At the DFT (PBEsol) level, TiHf<sub>4</sub>C<sub>2</sub>N<sub>3</sub> in R3m (uniaxial strain ∥ [0001]: +0.75%) shows a DOS within ~0.2 eV of E<sub>F</sub> of 0.253 states/eV per atom, an energy relative to the unstrained structure of 0.890 meV atom⁻¹ and a uniaxial tensile stress (negative in compression) of 3.266 GPa.
According to DFT (LDA), IrPtO4 in Cmmm has a DOS within ~0.2 eV of E<sub>F</sub> of 0.700 states/eV per atom.
At the DFT (PBEsol) level, a free-standing 2D crystal of SnZrSe<sub>4</sub> (+2.4% equibiaxial in-plane strain) shows a DOS within ~0.2 eV of E<sub>F</sub> of 0.215 states/eV per atom, an energy relative to the unstrained structure of 9.821 meV atom⁻¹ and an average in-plane stress (tensile positive) of 1.522 N/m.
According to DFT (PBE), WGeSi in I4mm (+1.5% isotropic strain within the (001) plane) has a DOS within ~0.2 eV of E<sub>F</sub> of 0.162 states/eV per atom, a mean carrier speed at the Fermi energy of 4.613 10⁵ m/s, an energy relative to the unstrained structure of 8.659 meV atom⁻¹ and a mean in-plane normal stress in the tension-positive convention of 6.189 GPa.
At the DFT (PBEsol) level, FeTiO<sub>3</sub> in R3c (remark: doubtful) shows a DOS within ~0.2 eV of E<sub>F</sub> of 0.466 states/eV per atom and a spin polarization P close to the Fermi level of -100 %.
At the AM05 level, MnHfSr<sub>2</sub>O<sub>6</sub> in P4/mmm (initial space group P4/mmm) (remark: not the ground state; doubtful) shows a DOS within ~0.2 eV of E<sub>F</sub> of 0.198 states/eV per atom and a spin polarization P close to the Fermi level of 95.53 %.
According to DFT (PBE), TiN in P-6m2 (on the lattice of WN) has a DOS within ~0.2 eV of E<sub>F</sub> of 0.503 states/eV per atom, a mean carrier speed at the Fermi energy of 2.860 10⁵ m/s, a spin polarization P close to the Fermi level of 31.81 % and a largest local spin magnetic moment μ<sub>spin</sub> of 0.473 μB.
At the r2SCAN+D3(BJ) level, NiAs-type SnCu in P63/mmc shows a DOS within ~0.2 eV of E<sub>F</sub> of 0.311 states/eV per atom and a mean carrier speed at the Fermi energy of 11.97 10⁵ m/s.
At the DFT (r2SCAN) level, ScMg in Pm-3m (at the lattice parameters of MgEr) shows a DOS within ~0.2 eV of E<sub>F</sub> of 1.144 states/eV per atom and a mean carrier speed at the Fermi energy of 3.621 10⁵ m/s.
According to DFT (PBEsol), VMgSrO<sub>4</sub> in I4mm has a DOS within ~0.2 eV of E<sub>F</sub> of 0.335 states/eV per atom, a spin polarization P close to the Fermi level of 83.68 % and a largest local spin magnetic moment μ<sub>spin</sub> of 0.766 μB.
According to DFT (r2SCAN), Pb<sub>2</sub>Si<sub>3</sub>CGe<sub>4</sub> in R3m (at the lattice parameters of Sn<sub>2</sub>Si<sub>3</sub>CGe<sub>4</sub>) (remark: doubtful) has a DOS within ~0.2 eV of E<sub>F</sub> of 0.202 states/eV per atom.
According to DFT (r2SCAN), cubic Heusler Mn3Ge in Fm-3m has a DOS within ~0.2 eV of E<sub>F</sub> of 0.550 states/eV per atom, a mean carrier speed at the Fermi energy of 3.108 10⁵ m/s, a spin polarization P close to the Fermi level of 43.74 % and a largest local spin magnetic moment μ<sub>spin</sub> of 3.287 μB. Experimentally, Mn3Ge (hexagonal, P63/mmc) has an ordered moment of 2 μB (for Mn, neutron diffraction).
At the DFT (r2SCAN) level, Mo<sub>2</sub>WC<sub>3</sub> in P-6m2 shows a DOS within ~0.2 eV of E<sub>F</sub> of 0.180 states/eV per atom, an isotropic shear modulus μ (Hill approximation) of 267.0 GPa, a modulus of elasticity (Hill average) of 647.9 GPa, an elastic stiffness constant C<sub>11</sub> of 674.0 GPa, an elastic stiffness constant C<sub>12</sub> of 228.2 GPa and an elastic stiffness constant C<sub>13</sub> of 169.1 GPa.
At the r2SCAN+rVV10 level, Sn2AsBr in Amm2 (at 1.5 GPa) (remark: doubtful) shows a DOS within ~0.2 eV of E<sub>F</sub> of 0.116 states/eV per atom.
At the DFT (LDA) level, Ga<sub>5</sub>AsSb<sub>4</sub> in P4/mmm (remark: doubtful) shows a DOS within ~0.2 eV of E<sub>F</sub> of 0.453 states/eV per atom.
According to rSCAN, ZrHfC<sub>2</sub> in P4/mmm (uniaxial strain ∥ [100]: -4.5%) has a DOS within ~0.2 eV of E<sub>F</sub> of 0.121 states/eV per atom.